Q: What does DLPNO-CCSD(T)/CBS//B3LYP-D4 plus ωB97M-V/SMD solvation give for the reaction H₂O₂ + SiH(OH)₂(SiH₃) → H₂O + Si(OH)₃(SiH₃) in aqueous solution (pure water as a continuum only, non-dissociated solutes at 1 mol/L) (remark: checked against only a few measurements)?
A: The ΔG of reaction (25 °C) is -459.9 kJ mol⁻¹.

Task: estimate the transition-state theory on r2SCAN+rVV10 result for the reaction Mo(NtBu)2(NMe2)2 → Mo(NtBu)2(NMe2)* + NMe2* (Mo(NtBu)2(NMe2)2 = bis(tert-butylimido)bis(dimethylamido)molybdenum) at a full inhibitor layer of ethanol (bound by EtOH → C2H5O* + ½ H2; 5.9 per nm²) on clean (110) facet of Mo (A = 1.54 nm², P = 10 Pa) (remark: not checked against measurements; an unconfirmed saddle; its electronic state is in doubt; the inhibitors move aside, over an unknown barrier; with estimated vibrations).
Answer: log10 of the frequency factor for reaction of the adsorbed molecule in s⁻¹ at 250 °C 8.5 and common logarithm of the forward reaction rate coefficient (per second, from the adsorbed state) at 250 °C -19.0